Simulation summary

## Nb2C (space group Pnma), (010) surface, 9.2 Å film
SCAN+rVV10 results
work function: 3.44 eV

## BaAg$_{3}$Sb$_{2}$ (space group C2/m)
PET-OMAD-S (machine-learned potential) results
shear modulus (Hill average): 17.38 GPa
Young's modulus (Hill average): 47.05 GPa
Poisson's ratio (Hill average): 0.353
longitudinal speed of sound in a polycrystal: 3.130 km/s
transverse speed of sound in a polycrystal: 1.490 km/s
elastic Debye temperature: 170.9 K